DFT results

amorphous InGaZnO4 (cooled at 270 K/ps), O atom (neighbours Ga at 1.84 Å (which has 4 O), Ga at 1.91 Å (4 O), Ga at 1.96 Å (4 O)), defect-free, quenched sample 3 by r2SCAN ΔSCF (remark: not checked against measurements; a learned potential made the glass) => O 1s BE shift vs. mean O BE of the defect-free film 1.15 eV